Crystal, Case, Functional, Remark, net Bader charge of the oxygen atom in the ground state [e]
a-SiO₂ (4.1 Si-CH₃/nm²), "O atom (in O2; bonded to O, and to C of the surface) of reacted O3 (split into CH3O (with CH3 from the slab, with no bond to the surface) and O2 (on C and Si)), surface concentration Γ = 0.69 nm⁻²", r2SCAN on r2SCAN+rVV10 geometries, "one small patch, and a learned potential made the glass; other products may be lower", -0.57